DFT results

VSe2 (vanadium diselenide) [P63/mmc], freestanding sheet, 1-layer slab by r2SCAN+D3(BJ) => formation energy from the elements -0.74 eV per atom
CaY2SnN [P4/mmm], neutral boron interstitial defect (B_i), calculated in a cell of 30 atoms by DFT-r2SCAN => largest displacement of a host atom 0.065 Å
IrPt2 [P-3m1] by DFT-PBEsol => formation energy from the elements 0.06 eV per atom
LaAgSb [P63/mmc], substitutional bismuth impurity at the antimony site (BiSb), substitution level 1/12 by DFT-r2SCAN => substitutional energy 0.49 eV
In4Al3PAs6 [R3m], neutral native indium interstitial (In_i), 42-atom host supercell, chemical potentials taken from the elemental phases by MACE-MPA-0 (machine-learned potential) => formation energy 2.56 eV
Co2B (dicobalt boride) [I4/mcm] by PBEsol+DMFT => largest long-lived d-shell local moment in the paramagnetic state 0.466 μ_B, maximum instantaneous local moment of a d shell 1.498 μ_B
Ga2TeS, sheet by r2SCAN+SOC => electron affinity χ 4.06 eV
SbN2F5 [Immm], substitutional carbon impurity at the nitrogen site (CN), substitution level 1/8 by rVV10 => substitutional energy 4.33 eV
(110)-oriented Ti5NiGa4 surface [P4/mmm], d_slab = 5.9 Å by DFT-r2SCAN => surface energy per unit area 1.70 J m-2
Mg2RuH4 [Cmcm], Li substituting for Mg, 1 in 16 by DFT (LDA) (remark: doubtful: it includes the strain energy of another functional's geometry) => substitutional energy 0.93 eV
NiBi (nickel bismuthide) [Cmcm], (100) surface plane, d_slab = 9.2 Å by DFT-HSE06 (remark: doubtful) => N(E) within ~0.2 eV of E_F 0.380 states/eV per atom
CaZnIn [P31m], substitutional gallium impurity at the zinc site (GaZn), substitution level 1/9 by DFT-r2SCAN => cell length a 7.417 Å, cell length c 4.528 Å, mean distance between the dopant and its 6 nearest neighbours 2.976 Å, relative change in mean atomic volume 0.114 %
Ba2LaTaO6 [C2/m], In substituting for Ta, 1 in 4 by DFT-r2SCAN => cell spin magnetic moment 2 μ_B, largest local magnetic moment (spin contribution) 0.244 μ_B
NbPtS2TeSe [P1] by GAM (remark: doubtful: it includes the strain energy of another functional's geometry) => ΔH_mix relative to NbPtS2Se2 (Cm) and NbPtS2Te2 (Cm) 0.597 meV/atom
WN (tungsten mononitride) [P63mc], substitutional bismuth impurity at the tungsten site (BiW) (site 2 of 2), substitution level 1/16 by DFT-r2SCAN (remark: doubtful: two programs disagree under PBEsol) => substitutional energy 5.84 eV
YSc2Hf3C3N3 [Cm] by DFT-HSE06 (remark: doubtful: it includes the strain energy of another functional's geometry) => ΔH_mix relative to YSc2Hf3N6 (C2/m) and YSc2Hf3C6 (C2/m) -148.5 meV/atom
MgScAu2, (110) film, about 9 Å thick, with Cu for the outermost Au by DFT-HSE06 => computed E_g 0.00 eV
(101)-oriented tetragonal triuranium silicide surface, d_slab = 9.7 Å by DFT-r2SCAN => WF 3.47 eV
Bi3Te2S [P-3m1], substitutional niobium impurity at the bismuth site (NbBi) (next to 3 S), substitution level 1/18 by DFT-PBEsol (remark: doubtful: the moment doesn't fit the electron count, so bands are partly filled on this k-mesh) => computed HOMO-LUMO gap 0.000 eV
(11-20)-oriented Ti3CoS6 surface [R-3], d_slab = 5.7 Å by DFT-r2SCAN => WF 5.26 eV
RuNiSi [P3m1], substitutional manganese impurity at the nickel site (MnNi) (next to 3 Ni, 6 Ru and 5 Si), substitution level 1/12 by PET-OMat-S (machine-learned potential) => substitutional energy 0.28 eV
(010)-oriented Ag2GeSSe2 surface [Cmc21], d_slab = 10.7 Å by r2SCAN+rVV10 => electron affinity χ 4.60 eV
Ge7S3SeTe3 [P1] by DFT-HSE06 => computed largest energy gap near the Fermi level 0.235 eV, computed HOMO-LUMO gap 0.235 eV
Sn3Ge4Si5 [P1], neutral silicon monovacancy (VSi) (next to 2 Ge, 1 Si and 1 Sn), calculated in a cell of 24 atoms by DFT-r2SCAN => N(E) within ~0.4 eV of E_F 0.182 states/eV per atom
(11-20)-oriented Sr2ScBiO6 surface [R-3], d_slab = 8.7 Å by DFT-PBEsol => electron affinity χ 4.80 eV
(10-10)-oriented Zr6VGa2 surface [P-62m], d_slab = 6.5 Å by DFT-PBEsol => computed E_g 0.00 eV
(111)-oriented AuCu3-type YSn3 surface [Pm-3m], d_slab = 8.0 Å by DFT-r2SCAN => mean NN distance 3.203 Å, z_max − z_min of the slab's atomic positions 5.592 Å, shortest interatomic distance d_min 3.131 Å
(110)-oriented NbW5Mo4 surface [P4/mmm], d_slab = 4.5 Å by r2SCAN+SOC => computed E_g 0.00 eV
La2Zn2In [P4/mbm], neutral In vacancy, 30-atom cell by WC => N(E) within ~0.4 eV of E_F 0.864 states/eV per atom
CaRh2Si2 [I4/mmm], (100) surface, 8.1 Å film by SCAN+rVV10 => WF 4.25 eV
FePt4Pd, (101) film, about 11 Å thick, with Ni for the outermost Pt by DFT-r2SCAN => WF 4.53 eV
Hf5Si3 [P63/mcm], substitutional gold impurity at the hafnium site (AuHf) (8-fold site), substitution level 1/20 by TASK => N(E) within ~0.4 eV of E_F 0.439 states/eV per atom